We ran PET-OMAD-S (machine-learned potential) on a neutral Sb vacancy in Sr2SbSnAs (space group P-1) (30-atom cell, from the pure elements) and found that its formation energy is 1.34 eV.

We ran DFT (LDA) on V_Cu^0 in orthorhombic Y3CuO (space group Cmcm) (30-atom supercell, elemental reference states) (remark: doubtful: it includes the strain energy of another functional's geometry) and found that its formation energy is 1.33 eV.

When a neutral Bi interstitial in Ge2BiGaTe5 (space group R3m) (36-atom cell, from the pure elements) is calculated with DFT (LDA) (remark: doubtful: it includes the strain energy of another functional's geometry), the formation energy is -0.38 eV.

We ran SevenNet-0+D3(BJ) (machine-learned potential) on V_N^0 (next to 1 Al and 3 In) in monoclinic ScIn4AlN6 (space group C2) (36-atom supercell, elemental reference states) and found that its formation energy is 2.07 eV.

We ran DFT-PBEsol on a neutral Co-on-Pt antisite (site 2 of 5) in MoCoPt14 (space group P4/mmm) (32-atom cell, from the pure elements) and found that its formation energy is 0.31 eV.

We ran DFT-PBEsol on a neutral Al vacancy (site 2 of 2) in VCu5Al2 (space group Pmmm) (32-atom cell, from the pure elements) and found that its formation energy is 2.33 eV.

When V_Si^0 (site 2 of 4) in monoclinic TiNi3Si4 (space group Pm) (32-atom supercell, elemental reference states) is calculated with hybrid DFT (HSE06) (remark: doubtful: it includes the strain energy of another functional's geometry), the formation energy is 0.77 eV.

When V_Zn^0 (site 1 of 4) in triclinic Cd2Zn4SeTe5 (space group P1) (24-atom supercell, elemental reference states) is calculated with PET-OMAD-S (machine-learned potential), the formation energy is 2.23 eV.

When a neutral Al-on-Co antisite (next to 4 Al, 4 Co, 2 Ni and 2 Rh) in RhCo6Ni2Al3 (space group Fmmm) (36-atom cell, from the pure elements) is calculated with DFT-PBEsol (remark: doubtful: it relaxed to a cell whose proportions differ from the given one's by over 8%), the formation energy is -0.86 eV.

When V_Zn^0 (site 3 of 3) in monoclinic CaAg2Zn9 (space group C2/m) (36-atom supercell, elemental reference states) is calculated with r2SCAN+D3(BJ) (remark: doubtful: a label or description may not fit the structure that was computed), the formation energy is 0.40 eV.

We ran hybrid DFT (HSE06) on V_O^0 (next to 4 Ni and 2 Zn) in monoclinic Ni4ZnO5 (space group C2/m) (30-atom supercell, elemental reference states) (remark: not the ground state; doubtful: it includes the strain energy of another functional's geometry) and found that its formation energy is 4.94 eV.

We ran DFT-PBEsol on a neutral In vacancy (next to 12 Cu, 1 In and 3 Sn) in Cu8In3Sn (space group P3m1) (36-atom cell, from the pure elements) and found that its formation energy is 0.37 eV.

When Mn_Au^0 (site 3 of 5) in tetragonal MnAu12Ag3 (space group P4/mmm) (32-atom supercell, elemental reference states) is calculated with PET-OMat-S (machine-learned potential), the formation energy is 0.04 eV.

We ran DFT-PBEsol on V_Zn^0 (site 3 of 7) in rhombohedral Zn7S4Te3 (space group R3m) (42-atom supercell, elemental reference states) and found that its formation energy is 3.37 eV.

When V_Hg^0 (next to 1 Se and 3 Te) in triclinic Hg2Zn5Se2Te5 (space group P1) (28-atom supercell, elemental reference states) is calculated with DFT (LDA) (remark: doubtful: it includes the strain energy of another functional's geometry), the formation energy is 1.74 eV.

When S_Se^0 (site 1 of 2) in monoclinic Ga6Te3Se2S (space group Cm) (36-atom supercell, elemental reference states) is calculated with r2SCAN+D3(BJ), the formation energy is -0.25 eV.

When V_Sc^0 (11-fold site) in trigonal Sc6PdSi2 (space group P31m) (27-atom supercell, elemental reference states) is calculated with DFT (r2SCAN), the formation energy is 1.84 eV.

We ran vdW-DF3-opt2 on Ta_Mo^0 (site 1 of 4) in trigonal TaMo4CN4 (space group P3m1) (40-atom supercell, elemental reference states) (remark: doubtful: it includes the strain energy of another functional's geometry) and found that its formation energy is -1.88 eV.

We ran DFT (LDA) on V_S^0 (site 4 of 7) in monoclinic Hf3ZrS7Se (space group Pm) (24-atom supercell, elemental reference states) (remark: doubtful: it includes the strain energy of another functional's geometry) and found that its formation energy is 4.29 eV.

We ran PET-OMAD-S (machine-learned potential) on a neutral In vacancy in Zr4InC2Se (space group P-6m2) (32-atom cell, from the pure elements) and found that its formation energy is 2.46 eV.

We ran DFT-PBEsol on B_i^0 in cubic LaYAl2 (space group Fm-3m) (32-atom supercell, elemental reference states) and found that its formation energy is 1.05 eV.

When a neutral N vacancy (next to 3 Hf and 3 Y) in Y2HfN3 (space group P-3m1) (24-atom cell, from the pure elements) is calculated with hybrid DFT (HSE06) (remark: doubtful: it includes the strain energy of another functional's geometry), the formation energy is 4.19 eV.

We ran MS-B86bl on Pb_Ba^0 (site 1 of 2) in orthorhombic Ba3Ti2PbO9 (space group Amm2) (30-atom supercell, elemental reference states) (remark: doubtful: it includes the strain energy of another functional's geometry) and found that its formation energy is 4.28 eV.

When a neutral Sc vacancy (15-fold site) in Sc5Sn3 (space group P63/mcm) (32-atom cell, Sn-rich) is calculated with DFT-PBEsol, the formation energy is 1.81 eV.

We ran r2SCAN+D3(BJ) on V_Se^0 (site 3 of 3) in monoclinic Sc6SnSe5 (space group C2/m) (36-atom supercell, elemental reference states) (remark: doubtful: it includes the strain energy of another functional's geometry) and found that its formation energy is 4.42 eV.

We ran DFT (r2SCAN) on Ir_Cu^0 (next to 11 Cu and 1 Ir) in tetragonal IrCu8 (space group I4/mmm) (in the iridium-rich limit, using a cell of 27 atoms) and found that its formation energy is 0.60 eV.

When a neutral Ga vacancy (site 3 of 3) in Ga7N3As4 (space group R3) (42-atom cell, from the pure elements) is calculated with DFT (r2SCAN), the formation energy is 3.33 eV.

We ran PET-OMat-S+D3(BJ) (machine-learned potential) on V_H^0 (next to 6 Rb) in cubic Rb3KH4 (space group Pm-3m) (32-atom supercell, elemental reference states) and found that its formation energy is 1.02 eV.

We ran r2SCAN+rVV10 on a neutral Zr vacancy in ZrNbNiP (space group P21/m) (32-atom cell, from the pure elements) (remark: doubtful: it includes the strain energy of another functional's geometry) and found that its formation energy is 4.40 eV.

When Si_Ge^0 in hexagonal YIr6Ge3Si (space group P-6m2) (33-atom supercell, elemental reference states) is calculated with DFT (r2SCAN), the formation energy is -0.90 eV.

We ran r2SCAN+D4 on O_i^0 in rhombohedral In2Ga5As6Sb (space group R3m) (42-atom supercell, elemental reference states) (remark: doubtful: it includes the strain energy of another functional's geometry) and found that its formation energy is -1.11 eV.

We ran DFT-PBEsol on Sc_Ba^0 in orthorhombic BaSc2HfO6 (space group Pmc21) (40-atom supercell, elemental reference states) and found that its formation energy is 0.37 eV.